First-principles data

crystal  space group  case  functional  result
Ga$_2$AlN$_3$  Imm2  Gd-on-Ga substitution  r²SCAN with HSE06 band edges  N$_{unpaired}$ (excluding 4f, q = +1) 1; N$_{unpaired}$ (excluding 4f, q = 0) 0.00
Ta$_{1.5}$Cr$_{0.5}$AlC  P6$_3$/mmc  disordered solid solution  DFT (r2SCAN)  enthalpy of mixing 39.2 meV per atom; alloy interaction parameter 0.418 eV per shared site; density ρ 10.14 g/cm3; volume in excess of the Vegard's law prediction 2.3 %